First-principles data

* lead orthoarsenate (No. 14): AMSET without the carriers' screening of phonons (r²SCAN's bands fitted to HSE06's, with spin-orbit coupling) relative contribution of polar optical phonons to electron scattering in the pure crystal at 900 K 98 %, best-to-worst-axis S²σ ratio at 900 K from AMSET, at the electron concentration that maximizes the best-axis S²σ 3.1, (S²σ)_max along the best-performing axis (n-type, T = 900 K, AMSET) 2.8 μW/(cm K²), AMSET n-type conductivity at 900 K for n = 10¹⁹ cm⁻³ 1 S/cm, electron drift mobility μ computed using AMSET at a carrier density of 10¹⁹ cm⁻³ and 900 K 0.0 cm²/Vs
* Ca3AlSb3 (Pnma): G0W0@r²SCAN (with r²SCAN's spin-orbit coupling added) theoretical direct QP gap (G₀W₀+SOC) 0.93 eV, theoretical energy difference between the lowest direct and fundamental quasiparticle gaps (G₀W₀ including spin–orbit coupling) 0.00 eV
* intermetallic ReAl12 (No. 204): r²SCAN calculated density 4.05 g/cc, signed distance to the hull of all other phases (positive above) -23 meV per atom, cohesive energy 4.03 eV per atom, DOS at EF 0.19 per eV per atom [experimental value: density 3.97 g/cm³ (X-ray)]
* sodium zirconium selenide (Na2ZrSe3) (No. 12): a fit to the RPA's screening (on r²SCAN's bands) inverse screening length μ 1.17 Å⁻¹
* radium iridium oxide (Ra2IrO5) (No. 62): HSE theoretical lowest direct bandgap 1.99 eV
* hafnium molybdenum carbide (Hf2Mo2C3) (No. 166): r²SCAN net magnetic moment μ 0.00 Bohr magnetons per atom
* barium iridium oxide (Ba3Ir2O9) (No. 167): Boltzmann equation in r²SCAN (remark: without scattering by spins) max/min LTC anisotropy at 300 K (DFT-r2SCAN + BTE) 1.04, κ_lat along the lowest-conductivity axis (T = 300 K, BTE, r²SCAN) 1.96 W/mK, average lattice thermal conductivity at 300 K (r2SCAN) 2.01 W/mK
* tantalum sulfide (Ta3S2) (No. 139): vdW-DF-cx net magnetic moment μ 0.00 Bohr magnetons per atom